{"formula": "rhombohedral Cu4P2Sc", "sg": "R-3m", "case": "(11-20) face, film 5.9 angstroms in thickness", "xc": "DFT (PBEsol)", "computed energy band gap [eV]": 0.0}
{"formula": "tetragonal ordered Si0.75Ge0.25S2", "sg": "I-42m", "xc": "r²SCAN+D3(BJ)", "mass density [g/cc]": 2.716, "average nearest-neighbor distance [Å]": 2.150, "a-axis length [Å]": 4.785, "lattice constant c [Å]": 22.08, "average distance from Ge to its 4 nearest neighbors [Å]": 2.231, "average distance from Si to its 4 nearest neighbors [Å]": 2.145}
{"formula": "monoclinic Nb2S8SnTi", "sg": "C2", "case": "two-dimensional (2D) nanosheet, 1-layer slab", "xc": "PET-OMAD-S (machine-learned potential)", "remark": "doubtful: it includes the strain energy of another functional's geometry", "enthalpy of formation [eV per atom]": -0.9}
{"formula": "WTiO4", "sg": "P21212", "case": "(100) surface, 9.3 Å film", "xc": "HISS", "remark": "doubtful: this k-mesh is coarse for a metal", "electron affinity (EA) [eV]": 5.3}
{"formula": "rhombohedral ordered CdS0.8Se0.2", "sg": "R-3m", "case": "(11-20) face, film 7.7 angstroms in thickness", "xc": "r²SCAN+D4", "ionization potential (IP) [eV]": 5.3}
{"formula": "orthorhombic AlCoNb", "sg": "Pnma", "case": "(010) face, film 7.7 angstroms in thickness", "xc": "HSE06 hybrid DFT", "mean density of states in a window of roughly ±0.2 eV centred on E_F [states/eV per atom]": 0.450}
{"formula": "tetragonal Al5Mo2Ru", "sg": "P4/mmm", "case": "neutral Al vacancy (next to 8 Al and 4 Mo), relative to the pure elements, supercell of 32 atoms", "xc": "PET-MAD-S 1.6 (machine-learned potential)", "formation energy [eV]": 1.6}
{"formula": "K5PdO2Br", "sg": "P4/mmm", "case": "neutral Pd-on-Br antisite, 36-atom cell", "xc": "DFT-LDA", "total spin moment m_s of the cell [μB]": 1, "maximum local spin moment [μB]": 0.121}
{"formula": "hexagonal GaInSTe", "sg": "P-6m2", "xc": "HSE06+D3(BJ)", "computed HOMO-LUMO gap [eV]": 0.073}
{"formula": "tetragonal ordered MgS0.2Se0.8", "sg": "I-4", "xc": "r2SCAN meta-GGA", "elastic tensor component C44 [GPa]": 27.05, "ω_max(Γ) of the simulation cell [cm⁻¹]": 323.8, "isotropic Poisson ratio (VRH)": 0.342, "longitudinal wave velocity of the polycrystalline aggregate [km/s]": 4.992, "transverse sound velocity v_t of the polycrystalline aggregate [km/s]": 2.445, "elastic-constant Debye temperature T_D [K]": 277.6}
{"formula": "Yb2H2BrCl", "sg": "P4mm", "xc": "DFT (PBEsol)", "bulk modulus B [GPa]": 36}
{"formula": "Pd6ZnIn5", "sg": "C2/m", "xc": "r²SCAN+rVV10", "mean density of states in a window of roughly ±0.4 eV centred on E_F [states/eV per atom]": 0.330}
{"formula": "rhombohedral LaO6Y3", "sg": "R-3", "xc": "HSE06 hybrid DFT", "computed energy band gap [eV]": 5.1}
{"formula": "triclinic Mo2Si4V9Zr", "sg": "P1", "case": "pair in the close arrangement", "xc": "DFT (PBEsol)", "mean density of states in a window of roughly ±0.4 eV centred on E_F [states/eV per atom]": 1.071}
{"formula": "tetragonal Al4NiPtRu2", "sg": "P4/mmm", "xc": "DFT (PBEsol)", "average volume per atom [Å^3/atom]": 13}
{"formula": "InSe", "sg": "Cmcm", "expt.": "InSe (phase not stated): band gap 1.26 eV (bulk)", "xc": "PBEsol+D3(BJ)", "computed energy band gap [eV]": 0.4}
{"formula": "monoclinic Al2In3P3Sb2", "sg": "Cm", "xc": "vdW-DF2", "conduction-band effective mass [mₑ]": 0.06}
{"formula": "trigonal Hg4Mg8S7Se4Te", "sg": "P3m1", "xc": "MACE-MPA-0 (machine-learned potential)", "average volume per atom [Å^3/atom]": 27}
{"formula": "hexagonal AuGeHf4N2", "sg": "P-6m2", "case": "neutral Au vacancy, relative to the pure elements, supercell of 32 atoms", "xc": "r2SCAN meta-GGA", "formation energy [eV]": 2.4}
{"formula": "tetragonal CrV8", "sg": "I4/mmm", "case": "(101) face, film 8.4 angstroms in thickness", "xc": "HISS", "mean density of states in a window of roughly ±0.2 eV centred on E_F [states/eV per atom]": 0.846}
{"formula": "hexagonal CoIn8", "sg": "P-62m", "case": "(10-10) face, film 20.2 angstroms in thickness", "xc": "HISS", "mean density of states in a window of roughly ±0.2 eV centred on E_F [states/eV per atom]": 0.375}
{"formula": "trigonal O6TaTi2", "sg": "P-31m", "case": "(11-20) face, film 9.9 angstroms in thickness", "xc": "r2SCAN meta-GGA", "electron affinity (EA) [eV]": 4.3}
{"formula": "trigonal Hf3Se9TeV2", "sg": "P3m1", "xc": "PBEsol+DMFT", "largest lasting magnetic moment of any d shell in the paramagnetic regime [μB]": 1.283, "maximum instantaneous local moment of a d shell [μB]": 2.173}
{"formula": "Sc2In3", "sg": "P4/m", "case": "neutral In-on-Sc antisite, 30-atom cell", "xc": "HSE06 hybrid DFT", "mean density of states in a window of roughly ±0.4 eV centred on E_F [states/eV per atom]": 0.511}
{"formula": "HfZrAg", "sg": "I4mm", "case": "(100) surface, 6.4 Å film", "xc": "r2SCAN meta-GGA", "mean density of states in a window of roughly ±0.2 eV centred on E_F [states/eV per atom]": 1.127}
{"formula": "monoclinic BiCuO3", "sg": "P2_1/c", "case": "(001) face, film 4.2 angstroms in thickness", "xc": "HSE06 hybrid DFT", "ionization potential (IP) [eV]": 6.5}
{"formula": "trigonal BaIrO6Pt", "sg": "P312", "xc": "LAK", "maximum local spin moment [μB]": 1.498}
{"formula": "monoclinic Pb3S2Sn2Te3", "sg": "Cm", "xc": "DFT (PBEsol)", "average volume per atom [Å^3/atom]": 29}
{"formula": "trigonal Ga2Ge2La", "sg": "P-3m1", "xc": "PET-OMat-S (machine-learned potential)", "remark": "without LO-TO splitting", "highest Γ-point phonon frequency [cm⁻¹]": 192}
{"formula": "tetragonal Al2Ga2Yb", "sg": "I4/mmm", "xc": "HSE06 hybrid DFT", "mean density of states in a window of roughly ±0.4 eV centred on E_F [states/eV per atom]": 0.271}
{"formula": "trigonal MoTa5", "sg": "P-3m1", "case": "(10-10) face, film 8.0 angstroms in thickness", "xc": "PET-OMat-S (machine-learned potential)", "γ_surf [J m⁻²]": 2.7}
{"formula": "MgAg2Cu", "sg": "I4/mmm", "case": "(100) surface, 8.0 Å film", "xc": "r²SCAN+D3(BJ)", "mean density of states in a window of roughly ±0.2 eV centred on E_F [states/eV per atom]": 0.320}